[a mean-field microkinetic model on rev-vdW-DF2 (worse than guessing on published processes)] plasma-free, thermal ALD of MnP-type RhSi on its own Si-terminated (011) face (indexed with b < a < c), dosing CpRh(η2-C2H4)2 before SiH2Cl2, doses: 10 Pa for 2 s then 100 Pa for 10 s, with 5 s purges (remark: this model missed its lab check; the model has no sink for the precursor's carbon, so any that stays limits growth; some by-products' volatility is assumed; self-limited growth): net Rh growth per cycle (400 °C) = 3.9 atoms/nm², net Si growth per cycle (400 °C) = 4.0 atoms/nm²
[a mean-field microkinetic model on RPBE//rev-vdW-DF2 (worse than guessing on published processes)] thermal ALD of Rh on Rh(211) from Rh(C2H4)2(acac), then H2, doses: 10 Pa for 2 s then 100 Pa for 10 s, with 5 s purges, acac: acetylacetonate (remark: this model missed its lab check; every site acts as a step edge in the model; the model has no sink for the precursor's carbon, so any that stays limits growth; saturation is unsure, as dense layers rebuild the surface; no growth of Rh; that may be false, as this functional puts deposition too far uphill): net Rh growth per cycle (200 °C) = 0.028 atoms/nm², net Rh growth per cycle (300 °C) = 0.037 atoms/nm², net Rh growth per cycle (400 °C) = 0.029 atoms/nm²